DFT results

[r2SCAN] Rb3Tl3Bi2 (Cmcm): enthalpy of formation = -0.34 eV/atom
[r2SCAN0] PrHfF7 (P2_1, #4): enthalpy of formation = -4.34 eV/atom
[r2SCAN+rVV10] Ta2Se (P6_3/mmc, #194): enthalpy of formation = -0.28 eV/atom
[r2SCAN] GaTi4S8 (F-43m, #216): enthalpy of formation = -1.46 eV/atom
[r2SCAN+rVV10] Sc4GeTe3 (R-3m, #166): enthalpy of formation = -1.26 eV/atom
[r2SCAN+U] BaMgCrF7 (P2_1/c, #14): enthalpy of formation = -3.68 eV/atom
[r2SCAN] Y2TeSe2 (Immm): enthalpy of formation = -2.02 eV/atom
[r2SCAN] AgZn2AlS4 (I-42m, #121): enthalpy of formation = -0.93 eV/atom